First-principles data

1. Cs8Ta7ReSi8S40 (space group P1): HSEsol (remark: the magnetic order is undecided) net spin moment 0.03 μB per atom
2. LaCu3 (space group P2_1/m): r2SCAN+rVV10 calculated density 7.92 g/cm3, energy relative to the most stable decomposition products 46 meV/atom, cohesive energy per atom 4.26 eV per atom, N(E_F) 0.64 per eV per atom
3. TiTa3S6 (space group P6_322): r2SCAN+rVV10 V/N 17.8 Å^3/atom
4. Ir3Zn2Al2 (space group I4/mmm): r2SCAN meta-GGA formation enthalpy -0.72 eV per atom